the gas-phase dissociative electron attachment e⁻ + TiHCl3 → TiHCl2 + Cl⁻ by ωB97M-V//ωB97X-D3(BJ) (remark: not checked against measurements; unsure, as CCSD(T) disagrees) -> thermochemical onset at 0 K 0.41 eV
InGaZnO4 in the amorphous phase, In atom (bonded to 5 O at 2.07 to 2.18 Å), defect-free, quenched sample 7 by HSE06 on r2SCAN geometries (remark: such values missed their lab check, which had only other elements; a learned potential made the glass) -> ¹¹⁵In nuclear quadrupole coupling constant (C_Q) 179 MHz
amorphous indium gallium zinc oxide with an atomic ratio of In:Ga:Zn = 4:1:1, O atom (bonded to 3 In and 1 Ga at 1.88 to 2.41 Å), defect-free, quenched sample 1 by LAK on r2SCAN geometries (remark: such values missed their lab check; a learned potential made the glass) -> electric quadrupole coupling constant C_Q of the O-17 nucleus -3.29 MHz
methylated amorphous SiO2 (a model of SiOCH), with 2.8 Si-CH3 and 1.4 OH per nm², triethylaluminium adsorbed on a full inhibitor layer of (dimethylamino)trimethylsilane (bound by SiMe3(NMe2) + H* → SiC3H9* + C2H7N; 0.7 per nm²), 1.45 nm² cell, gas at 10 Pa by transition-state theory on r2SCAN+rVV10 (remark: not checked against measurements; one patch of a glass that a learned potential made; the slab may have a lower form; with estimated vibrations) -> lg θ_eq for molecular adsorption at 250 °C, with no reactions considered -7.7
Cr + Fe system (two neutral atoms in free space), lowest electronic state found, spin-unrestricted by scalar-relativistic ωB97M-V (remark: unlike r2SCAN's) -> twice the total spin projection (2S_z) at 0.2 Å 0.00
gas-phase abstraction WH2Cp2 + Cl → WHCp2 + HCl by transition-state theory with Eckart tunneling on PBE0-D3(BJ)//ωB97X-D3(BJ) (remark: not checked against measurements; in ωB97M-V at 300 °C it's limited by collisions, so only an upper bound; overstated, as the saddle lies below the reactants; strong spin-orbit coupling is left out) -> log10 of the bimolecular rate constant in cm³/(molecule·s) at 100 °C (high-pressure limit) -9.4, log10 of the bimolecular rate constant in cm³/(molecule·s) at 200 °C (high-pressure limit) -9.4, log10 of the bimolecular rate constant in cm³/(molecule·s) at 300 °C (high-pressure limit) -9.3, log10 of the bimolecular rate constant in cm³/(molecule·s) at 400 °C (high-pressure limit) -9.3
Si(nPr)(OMe)3 adsorbed on 4H-SiC(0001), with one OH on each top Si atom, coverage 0.56 per nm², intact by r2SCAN+rVV10 (remark: an idealized termination) -> deformation energy of the substrate 0.10 eV, adsorbate contribution to the deformation energy 0.04 eV, adsorbate-slab interaction energy, excluding deformation energies -0.96 eV, E_ads,nl (nonlocal dispersion part of the adsorption energy) -0.51 eV
gaseous CH2=CMeCOOMe, name: methyl methacrylate by B2GP-PLYP-D3(BJ)//ωB97X-D3(BJ) (remark: the ion is at best metastable) -> adiabatic electron affinity (AEA) -0.19 eV
H-transfer step from adsorbed CH3CH(CH3)NCH2 to the Ni(111) surface, CH3CH(CH3)NCH2* → CH3CH(CH3)NCH* + H* by RPBE//rev-vdW-DF2 -> energy barrier for the surface reaction from the adsorbed initial state 0.27 eV, saddle-point energy with respect to the gaseous reactant 0.16 eV
amorphous HfO2 film surface with an areal OH density of 6.7/nm², bis(ethylcyclopentadienyl)ruthenium adsorbed on a full inhibitor layer of 3-hexyne (bound by hexyne + H* → C6H11*; 2.5 per nm²), less one molecule per cell,, 1.19 nm² cell, gas at 10 Pa by transition-state theory on optB88-vdW//r2SCAN+rVV10 (remark: not checked against measurements; crowded by its periodic images; one patch of a glass that a learned potential made; with estimated vibrations) -> lg θ_eq for molecular adsorption at 250 °C, with no reactions considered -2.8
gaseous Ta(NEt2), name: (diethylamido)tantalum by ωB97M-V//ωB97X-D3(BJ) (remark: not checked against measurements; not a one-electron transition, so may not be a spectrum's first strong band) -> ionization energy without geometry relaxation 6.62 eV
clean (10-10)-oriented InN surface, reaction Ga (adatom) + In (top layer) → Ga (top layer) + In (adatom) (an adatom's exchange into the top layer), 1.61 nm² cell by HSE06-D3(BJ)//r2SCAN+rVV10 (remark: not checked against measurements; its electronic state is in doubt) -> reaction energy ΔE -1.07 eV, best-site reaction energy to the product, among the sites sampled -1.18 eV
dimerized Si(100)-(2×1) surface saturated with one H atom per dimer atom, reaction Mo(MeCp)(CO)2(NO) → Mo(MeCp)(CO)(NO)* + CO (Mo(MeCp)(CO)2(NO) = dicarbonyl(methylcyclopentadienyl)(nitrosyl)molybdenum), 1.18 nm² cell, gas at 10 Pa by transition-state theory on rev-vdW-DF2//r2SCAN+rVV10 (remark: this method missed its lab check on sticking probabilities) -> activation energy for reaction out of the adsorbed state from the Arrhenius equation at 250 °C 1.47 eV, log k (base 10, k in s⁻¹) for the surface reaction from the adsorbed state at 250 °C -1.4, base-10 logarithm of the reverse rate coefficient in s⁻¹ at 250 °C 4.5, log10 of the reactive sticking probability at 250 °C -15.1
bare W(110) surface, reaction Br* + H* → HBr (ligand's removal by adsorbed hydrogen; following HBr → Br* + H*), 1.13 nm² cell by rev-vdW-DF2//r2SCAN+rVV10 (remark: not checked against measurements; no saddle was found) -> E_act 2.91 eV
N dangling bond (backed by three Ga) with S in place of the N near the interface of SiO2 on the polar faces of GaN, 1.0 Å into the GaN from interface 2, the N face, (000-1), of GaN against SiO2 by HISS (remark: one site in one model; the same calculation in HSE06 missed its lab check) -> defect transition level (+1/0) above E_V of GaN 0.02 eV
gas-phase reaction Si2H6 → SiH(SiH3) + H2 by transition-state theory on r2SCAN-D4//PBE0-D3(BJ) (remark: not checked against measurements; the saddle lies below the separated products; the program warned about an electronic state) -> log10 of the HPL rate constant k∞ in s⁻¹ at 200 °C -9.4, log10 of the HPL rate constant k∞ in s⁻¹ at 300 °C -4.7, log10 of the HPL rate constant k∞ in s⁻¹ at 400 °C -1.3